First-principles data

Au2Ba2CoO2Se2 (I4/mmm, no. 139) was studied in PET-OMat-S (machine-learned potential), where its volume equals 20.4 Å³/atom.